Compound  Space group  System  Theory  Remark  Result
SiO2/Si(111)  -  O atom (bonded to 2 Si at 1.62 to 1.64 Å with an angle of 154°; 1.9 Å from the defect's centre; 1.0 Å into the amorphous SiO2 from the interface) at a Si vacancy (charge 0; 0.9 Å into the Si from the interface) in a stack  HSE06  one small model of the interface  ground-state IAO charge of O -0.91 e
bare GaN (10-10) substrate  -  C atom (bonded to O, and to N and Ga of the surface) of intact adsorbed CO, areal coverage of 1.01 per square nanometer  HSE06 ΔSCF on r2SCAN+rVV10 geometries  not checked against measurements  C 1s binding energy shift relative to C bonded to O in gas-phase CO -4.95 eV
bare W(110)  -  surface W atom (bonded to 10 W, and to N of the adsorbate; 0.1 Å above the adsorbate-free surface's top heavy atom; one of 3 alike) beside intact adsorbed benzotriazole, coverage 0.88 per nm²  r2SCAN+rVV10  -  W-W bond length (min) 2.67 Å; d_max(W–W) 3.18 Å; length of the W-N bond to the adsorbed species 2.20 Å
aqueous cleavage of the Ge-Ge bond of Ge(OGeH3)(GeH3)2-GeH3 (a cluster model of germanium under its native oxide) by HF  -  3 additional explicit water molecules, 1 M etchant, direct pathway without adduct formation  ωB97M-V/SMD//B3LYP-D4  this method missed its lab check  free energy of the pre-reaction complex with respect to the isolated reactants at 25 °C 17.0 kJ/mol; G(TS1) − G(separated reactants) for Ge–F formation, Ge–Ge cleavage and H transfer at 25 °C 139.9 kJ/mol; free energy at 25 °C of the bond-cleaved intermediate with a new group on the centre, relative to the isolated reactants 122.0 kJ/mol; ΔG of the product complex vs. separated reactants (25 °C) 2.4 kJ/mol
aqueous H3O⁺ attack on the Si-O bond of the SiH(CH3)2-OSiH3 cluster (silylated oxide or low-k film model) by acid hydrolysis  -  microsolvated by 3 extra waters, 1 mol/L etchant, associative route  ωB97M-V/SMD//B3LYP-D4  this method missed its lab check; the change with temperature is unreliable; probably too high, as the hydronium must stay beside the bond  ΔG‡ at 80 °C (maximum rise in G from the reactants or any prior minimum) 94.4 kJ/mol; log10 of the per-bond transition state theory rate in s⁻¹ at 80 °C in 1 M etchant -1.1; ΔG‡ at 160 °C (maximum rise in G from the reactants or any prior minimum) 108.9 kJ/mol; log10 of the per-bond transition state theory rate in s⁻¹ at 160 °C in 1 M etchant -0.2
silicon-I  -  Fe–Au defect pair (Fe_i–Au_Si), charge +1, spin 1, about Cs symmetry, nucleus: Si with 4 Si at 2.35 to 2.36 Å, 4.94 Å from the atom with the most spin  DD-PBE0 on HSE06 geometries  may be spin-contaminated  integrated spin magnetization in the atom's Voronoi volume -0.019 electrons
Al diffusion along the coincidence-site-lattice interface between Ru(0001) and Ti-terminated TiN(111)  -  periodic interface cell with 16:13 surface cells, 13.9° between the lattices, TiN strain 0.3% × 0.3%  PBEsol  the same calculation in r2SCAN missed its lab check; an idealized interface  substitutional aluminum energy relative to the most stable aluminum state there 0.00 eV; energy of the Al–vacancy complex on Ru sites above the most stable Al configuration there 1.68 eV
ZnEt2 adsorbed on fluorinated α-Al2O3(1-102), with 8.2 terminal F and 8.2 bridging F per nm²  -  intact molecule, surface coverage 0.82 nm^-2  ωB97M-V//r2SCAN+rVV10  not checked against measurements; the surface is metastable, as it has a lower form; at best metastable, as a reacted form is lower in r2SCAN+rVV10  ΔE_ads (negative means binding) -0.52 eV
otherwise unpassivated GaAs(110) surface  -  reaction SH* → S* + H* (decomposition of an adsorbed fragment; the group's H moves to a surface As atom that is bonded to its site) at two bonded surface atoms (Ga-SH and As-H), surface cell area 1.35 nm²  r2SCAN+rVV10  -  ΔE_ZPE of activation -0.07 eV; zero-point vibrational contribution to the energy of reaction -0.01 eV
surface-fluorinated monoclinic HfO2(001) bearing 7.6 bridging fluorine atoms per square nanometer  -  C atom (in C5HF6O2; bonded to 3 F and C; C-F 1.32 to 1.39 Å, C-C 1.55 Å) of reacted hexafluoroacetylacetone (enol) (split into C5HF6O2 (on Hf) and H (on O)), areal coverage of 0.95 per square nanometer  HSE06 ΔSCF on r2SCAN+rVV10 geometries  not checked against measurements; one of several forms of this termination; the surface is metastable, as it has a lower form; other products may be lower; less sure, as electrons probably drifted into a level that the hole pulls down  ΔBE(C 1s) vs. Hhfac(g) (C bonded to 3 F and C, heavy neighbors at 1.34, 1.34, 1.34, 1.52 Å) -0.58 eV
monoclinic ZrO2  P21/c  Os on Zr's site, charge +1, spin 3/2, about C1 symmetry, nucleus: Zr with 7 O at 2.04 to 2.35 Å, 3.38 Å from the atom with the most spin  HSE06  hardly checked against measurements for such a metal; the isotropic part lacks core polarization  ⁹¹Zr dipolar hyperfine term T (A∥ = a_iso + 2T) -0.66 MHz
amorphous In-Ga-Zn oxide (In:Ga:Zn = 1:2:1)  -  O atom (neighbours Zn at 1.97 Å (which has 5 O), In at 2.06 Å (5 O), In at 2.12 Å (6 O)), defect-free, quenched sample 7, 1 eV broadening, energy scale calibrated to ZnO's measured peak  LAK with a full core hole on r2SCAN geometries  not checked against measurements; a learned potential made the glass  oxygen K-edge photoabsorption cross section at peak 1 of 3 0.84 Mb; σ_peak (O K-edge, 2nd of 3 peaks) 0.58 Mb; O K-edge XAS peak height (absolute cross section, 3rd of 3 peaks) 0.44 Mb
an SnS-type monolayer of SiGeS2 (Si and S above, Ge and S below)  -  uniform polarization reversal at fixed lattice  HSE06 on r2SCAN+rVV10 geometries  not checked against measurements; not at this method's own saddle  transition barrier between opposite polarization states 924.40 meV per 4-atom cell
iridium (Ir)  Fm-3m, No. 225  dissolved Ca  r2SCAN  this method missed its lab check on differences between solutes  equilibrium activation energy for diffusion by the vacancy mechanism, relative to its most stable site 3.78 eV
amorphous indium gallium zinc oxide with an atomic ratio of In:Ga:Zn = 2:3:1  -  O atom (bonded to 3 In; 3.11 Å from the defect) at interstitial H (charge -1; as H on metal; nearest metals Zn at 1.7 Å, Zn at 2.0 Å, In at 2.4 Å, In at 2.8 Å and Ga at 3.6 Å)  r2SCAN  not checked against measurements; a learned potential made the glass; usually not the lowest form at this charge; includes a lasting rearrangement of the glass; without the cell's charged background, about 0.2 eV higher per unit of positive charge; with the core hole its sign may differ  O 1s XPS binding energy shift (initial-state approximation) referenced to the mean of all O sites in the defect-free film -0.29 eV; initial-state contribution to the O 1s binding energy shift, referenced to the same atom with no defect present 0.16 eV
quartz (silica)  P3221, No. 154  Mg–C defect pair (MgSi–CSi), ground-state configuration in each charge state  r2SCAN  the supercell may bias an open shell's anisotropy; not checked against measurements  lowest principal elastic dipole moment at charge -1 and EF = Ev (positive sign: defect expands the lattice) -2.9 eV; intermediate principal double-force moment of the defect (elastic dipole, positive = expansive), charge -1, Fermi level at the top of the valence band 2.8 eV; largest eigenvalue of the defect force-dipole tensor at charge -1, with the Fermi level at the valence band edge (positive when the defect expands the lattice) 8.7 eV
amorphous InGaZnO4 with a surface OH density of 6.9 nm⁻²  -  band of the bend of OH bonded to Ga (the lower in wavenumber of 2 such; one mode per cell) at the reacting site before the step O-ZrCl3* + H2O → O-ZrCl2(OH)* + HCl (earlier: ZrCl4 binds at O-H and loses Cl as HCl), 1.2 nm² supercell  PBEsol  not checked against measurements; one small patch, and a learned potential made the glass; other bonds also changed, which the equation doesn't show; rough, from few k-points  infrared band strength per cell, summed over the two in-plane axes 80 km/mol
solid Hg2(S2CNEt2)4  -  crystalline molecular solid, P21/c symmetry, primitive-cell Z = 2  rev-vdW-DF2  -  d_avg(Hg–S) 2.616 Å; shortest intermolecular d(S···H) 2.74 Å; shortest intermolecular d(C···H) 2.70 Å; shortest intermolecular d(S···C) 3.54 Å; shortest intermolecular d(Hg···C) 3.85 Å
amorphous indium gallium zinc oxide with an atomic ratio of In:Ga:Zn = 1:3:6  -  O atom (bonded to 2 Ga and 1 Zn at 1.82 to 1.95 Å), defect-free, melt-quenched sample 6  HSE06 on r2SCAN geometries  such values missed their lab check; a learned potential made the glass  NQCC C_Q for ¹⁷O 4.26 MHz
amorphous In-Zn oxide (In:Zn = 2:1)  -  In atom (bonded to 6 O; to 5 O without the defect; 3.88 Å from the defect) at an O vacancy holding two H (charge 0; as two H on metals; the missing O was bonded to 3 In and 1 Zn; nearest metals In at 2.0 Å, In at 2.1 Å, In at 2.4 Å, Zn at 2.7 Å and In at 3.3 Å)  HSE06 on r2SCAN geometries  such values missed their lab check, which had only other elements; a learned potential made the glass  ¹¹⁵In NQCC (C_Q) -169 MHz
adsorbate-free InP(110)  -  etch step *In + *PH2 + HBr(g) → *In-Br + PH3(g) (HBr turning PH2 into PH3; once the site has reacted with 2 HBr), surface unit cell of 1.47 nm²  transition-state theory on rev-vdW-DF2//r2SCAN+rVV10  not checked against measurements; a lower path may exist; the reference surface relaxed to a lower form  log10 of the rate of passing over the activation barrier in s⁻¹ per available site, gas reactant at 1 Torr, 250 °C 4.1; log10 of the rate of passing over the activation barrier in s⁻¹ per available site, gas reactant at 1 Torr, 600 °C 3.8; log10 of the first-order rate constant in s⁻¹ for reaction of the adsorbed reactant at 25 °C 10.4; log10 of the first-order rate constant in s⁻¹ for reaction of the adsorbed reactant at 250 °C 11.3; log10 of the first-order rate constant in s⁻¹ for reaction of the adsorbed reactant at 600 °C 11.9
*HCOOH → *CHOH + *O on CO*-precovered Rh(211), 9.4 CO* nm⁻²  -  1.07 nm² surface supercell  rev-vdW-DF2  the barrier may be too high, as the path starts above the reactants' lowest state  O-C separation at the saddle point for the dissociating bond 2.09 Å; transition-state imaginary-mode wavenumber with immobile slab atoms, sign dropped 138 cm-1; Bader charge on the adsorbate in the transition state (net) -0.41 e; ZPE difference between transition state and initial state -0.07 eV
the gas-phase protolysis Hf(CH3O)4 + CH3SH → Hf(CH3O)3(CH3S) + CH3OH  -  -  PBE0-D3(BJ)//ωB97X-D3(BJ)  the same calculation in ωB97M-V missed its lab check on transition metals' reaction enthalpies  heat of reaction ΔH at 298 K 40.6 kJ/mol
gaseous Fe3(CO)9S2  -  from the crystal with space group P-1, 2 formula units per primitive cell  rev-vdW-DF2  -  permanent dipole moment 0.45 D; lowest vibrational frequency in the harmonic approximation 6 cm-1; d_avg(Fe–C) 1.777 Å; d_avg(Fe–S) 2.240 Å; mean Fe···Fe distance of bridged pairs 2.578 Å